Computed values

Within r2SCAN, Cs2TlPO4 (Imm2) (remark: doubtful) is found to have a CBM effective mass of 0.91 mₑ.